Computed values

Compound & Space group & System & Functional & Density of states within about 0.2 eV of the Fermi energy [states/eV per atom] \\
\hline
NiPdSi & #189 & - & AM05 & 0.245 \\
ordered Sr0.5Ca0.5TaO3 & #38 & - & rev-vdW-DF2 & 0.251 \\
Cr2FeNRu & #123 & at 1.5 GPa & LDA (VWN) & 1.181 \\
AlLuSn & #74 & - & revPBE & 0.426 \\